DFT results

Zr$_{2}$CAs (R3m, No. 160), on the lattice of Ti2CAs by r2SCAN meta-GGA -> near-Fermi-level density of states (DOS, window half-width ≈ 0.2 eV) 0.561 states/eV per atom, average Fermi velocity 4.292 10⁵ m/s, isotropically averaged Drude plasma energy 4.968 eV, basal-plane Drude plasma energy ħω_p 4.733 eV, Drude plasma frequency for light polarized along c 5.409 eV, bulk resistivity × MFP, directional mean 9.784 10⁻¹⁶ Ω m²
Ca$_{2}$Au (Cmce, No. 64), -1% uniaxial strain along [100] by HSE06 hybrid DFT -> near-Fermi-level density of states (DOS, window half-width ≈ 0.2 eV) 0.623 states/eV per atom
SiSn (P3m1, No. 156) by HISS -> near-Fermi-level density of states (DOS, window half-width ≈ 0.2 eV) 0.111 states/eV per atom
Hf$_{3}$SiC (Pm$\bar{3}$m, No. 221) by r2SCAN meta-GGA -> near-Fermi-level density of states (DOS, window half-width ≈ 0.2 eV) 0.714 states/eV per atom
TiRuCN (I-4m2) by DFT-LDA -> near-Fermi-level density of states (DOS, window half-width ≈ 0.2 eV) 0.680 states/eV per atom
VPt$_{2}$Ni$_{2}$ (C2/m, No. 12) by vdW-DF3-opt1 -> near-Fermi-level density of states (DOS, window half-width ≈ 0.2 eV) 1.328 states/eV per atom
Ti4C3N (P4/mmm) by DFT (PBEsol) -> near-Fermi-level density of states (DOS, window half-width ≈ 0.2 eV) 0.239 states/eV per atom, Hill shear modulus 203.3 GPa, E$_{VRH}$ 490.1 GPa, second-order elastic constant C$_{12}$ 159.1 GPa, second-order elastic constant C$_{13}$ 137.1 GPa, second-order elastic constant C$_{44}$ 197.9 GPa
ScRhPtZn (F-43m) by DFT (PBEsol) -> near-Fermi-level density of states (DOS, window half-width ≈ 0.2 eV) 0.453 states/eV per atom, average Fermi velocity 3.792 10⁵ m/s, isotropically averaged Drude plasma energy 3.973 eV, bulk resistivity × MFP, directional mean 16.06 10⁻¹⁶ Ω m²